Computed values

Q: What does hybrid DFT (HSE06) give for olivine-type Mg2S4Si (space group Pnma)?
A: The calculated least direct gap is 4.03 eV, the density is 2.43 g/cm³ and the energy above competing phases is -30 meV/atom.

Q: What does r2SCAN+U give for As2CoO6Ti (space group C2/c)?
A: The calculated least direct gap is 2.48 eV.

Task: estimate the hybrid DFT (HSE06) result for CuKLa2Se4 (space group Cmcm).
Answer: calculated least direct gap 1.88 eV and calculated band gap with spin-orbit coupling 1.72 eV

Task: estimate the hybrid DFT (HSE06) result for ordered Mg0.8Zn0.2Se (space group Cmc21).
Answer: calculated least direct gap 3.39 eV

Q: What does hybrid DFT (HSE06) give for AgInTe2 (space group P-4m2)?
A: The calculated least direct gap is 0.69 eV.
As measured, AgInTe2 (I-42d) has a smallest direct gap of 1.12 eV (300 K, absorption).

Task: estimate the DFT (r2SCAN) result for TlSrCl3 (space group Pnma).
Answer: calculated least direct gap 4.69 eV

Q: What does HSE06+D3 give for P2Se6Zn2 (space group C2/m)?
A: The calculated least direct gap is 2.50 eV, the calculated band gap with spin-orbit coupling is 2.30 eV, the density is 5.08 g/cm³ and the energy above competing phases is -30 meV/atom.

Q: What does hybrid DFT (HSE06) give for C3N6Pr2 (space group C2/m) (remark: 4f levels left out)?
A: The calculated least direct gap is 3.68 eV.